formula	symmetry	system	method	result
Li5SbO5	C2/m	-3% uniaxial strain along [001]	PBEsol	longest Li bond length in the first coordination shell 2.217 Å; mean transverse normal strain 0.463 %
Mo2SSe2Te	P3m1	-	MACE-MPA-0+D3(BJ) (machine-learned potential)	frequency of the lowest Γ-point optical mode (negative values denote imaginary frequencies) 17.95 cm-1